Task: estimate the DFT (r2SCAN) result for an O atom (bonded to 1 In, 1 Ga and 1 Zn; 3.12 Å from the defect) at an O vacancy holding one H (charge +1; as H on metal; the missing O was bonded to 3 In and 1 Zn; nearest metals Zn at 2.1 Å, In at 2.1 Å, In at 2.6 Å, In at 2.8 Å and Ga at 3.0 Å) in InGaZnO₄ in the amorphous phase (remark: not checked against measurements; a learned potential made the glass; the structure isn't a minimum in HSE06; without the cell's charged background, about 0.2 eV higher per unit of positive charge; with the core hole its sign may differ).
Answer: initial-state O 1s binding-energy shift (relative to its element's mean in the defect-free film) -0.23 eV and initial-state O 1s binding-energy shift (relative to the same atom without the defect) 0.16 eV

Q: What does rev-vdW-DF2//r2SCAN+rVV10 give for the reaction O-SiMe2(NMe2)* + O3 → O-SiMe(NMe2)(CH2-OOOH)* (oxidant's insertion; following O-H* + SiMe2(NMe2)2 → O-SiMe2(NMe2)* + HNMe2; the grafted Si is bonded to one O of the surface) on OH-terminated α-cristobalite SiO₂(101), 4.9 single SiOH/nm² (1.63 nm² cell) (remark: not checked against measurements; an electron probably moves on adsorption; one determinant describes ozone poorly; the surface has already gained unpaired spins)?
A: The activation barrier (from the adsorbed state) is 1.05 eV.

Q: What does one-shot HSE06 on r2SCAN+rVV10 orbitals and geometries give for an antipolar o-HfO₂ (211) film (Pbca, freestanding, 5 cation layers thick) (indexed on a 10.0 × 5.2 × 5.0 Å cell, at -3% biaxial strain, bare) (remark: not checked against measurements; the k-mesh can miss a band edge)?
A: The ionisation energy (mean of both faces) is 8.05 eV, the electron affinity (mean of both faces) is 2.51 eV and the theoretical band gap (counting any surface states) is 5.55 eV.